DFT results

[DFT-r2SCAN] Cl:CdS in the wurtzite (P6₃mc) structure at [Cl] = 2.8×10²⁰ cm⁻³, i.e. 1.39% of the S sites, periodic array of neutral dopants, at the undoped r2SCAN+rVV10 lattice (remark: not checked against measurements): average linear lattice strain if the cell were allowed to relax = 0.138 %, lattice strain Δc/c₀ at zero stress = 0.190 %, relative linear expansion perpendicular to c expected on cell optimization = 0.112 %, linear lattice strain per unit dopant concentration = 4.97 Å³, calculated strain-only band gap change ΔE_g on doping = -0.012 eV
[DFT-r2SCAN] GaAlAs2 (P-4m2) with C on 12.5% of the Ga sites (1.4×10²¹ cm⁻³), ordered alloy, periodic array of neutral dopants, at the undoped r2SCAN lattice (remark: not checked against measurements): average linear lattice strain if the cell were allowed to relax = -0.880 %, lattice strain Δc/c₀ at zero stress = -0.927 %, relative linear expansion perpendicular to c expected on cell optimization = -0.857 %, linear lattice strain per unit dopant concentration = -6.43 Å³, calculated strain-only band gap change ΔE_g on doping = 0.086 eV
[r2SCAN+rVV10] 2H-MoSe2 (P63/mmc) with N on 1% of the Se sites (3.2×10²⁰ cm⁻³), bulk layered crystal, periodic array of neutral dopants, at the undoped r2SCAN+rVV10 lattice (remark: not checked against measurements): average linear lattice strain if the cell were allowed to relax = -0.093 %, lattice strain Δc/c₀ at zero stress = -0.069 %, relative linear expansion perpendicular to c expected on cell optimization = -0.105 %, linear lattice strain per unit dopant concentration = -2.87 Å³, calculated strain-only band gap change ΔE_g on doping = -0.002 eV
[r2SCAN+rVV10] S-site-doped 2H-MoS2 (P63/mmc) with an atomic ratio N/(S + N) of 2.08% (7.7×10²⁰ cm⁻³), bulk layered crystal, periodic array of neutral dopants, at the undoped r2SCAN+rVV10 lattice (remark: not checked against measurements): average linear lattice strain if the cell were allowed to relax = -0.230 %, lattice strain Δc/c₀ at zero stress = -0.483 %, relative linear expansion perpendicular to c expected on cell optimization = -0.104 %, linear lattice strain per unit dopant concentration = -3.00 Å³, calculated strain-only band gap change ΔE_g on doping = -0.024 eV
[r2SCAN+rVV10] Sb-doped 2H-WSe2 (P63/mmc, 6.25% of Se sites substituted, 2.0×10²¹ cm⁻³), bulk layered crystal, periodic array of neutral dopants, at the undoped r2SCAN+rVV10 lattice (remark: not checked against measurements; rough, as the carriers share unlike valleys): average linear lattice strain if the cell were allowed to relax = 0.466 %, lattice strain Δc/c₀ at zero stress = 0.858 %, relative linear expansion perpendicular to c expected on cell optimization = 0.269 %, linear lattice strain per unit dopant concentration = 2.31 Å³, calculated strain-only band gap change ΔE_g on doping = 0.038 eV
[DFT-r2SCAN] Zn2SnO4 (P4122) with 12.5% Ta substitution for Sn (1.5×10²¹ cm⁻³), periodic array of neutral dopants, at the undoped r2SCAN lattice (remark: not checked against measurements): average linear lattice strain if the cell were allowed to relax = 0.248 %, lattice strain Δc/c₀ at zero stress = 0.148 %, relative linear expansion perpendicular to c expected on cell optimization = 0.298 %, linear lattice strain per unit dopant concentration = 1.61 Å³, calculated strain-only band gap change ΔE_g on doping = -0.028 eV
[DFT-r2SCAN] GaP (space group F-43m) doped with 3.9×10²⁰ cm⁻³ C occupying 1.56% of the Ga sublattice, periodic array of neutral dopants, at the undoped r2SCAN lattice (remark: not checked against measurements): average linear lattice strain if the cell were allowed to relax = -0.271 %, linear lattice strain per unit dopant concentration = -7.04 Å³, calculated strain-only band gap change ΔE_g on doping = -0.014 eV
[DFT-r2SCAN] diamond (space group Fd-3m) doped with 3.12 at.% substitutional indium on carbon sites (5.5×10²¹ atoms/cm³), periodic array of neutral dopants, at the undoped r2SCAN lattice: average linear lattice strain if the cell were allowed to relax = 3.086 %, linear lattice strain per unit dopant concentration = 5.57 Å³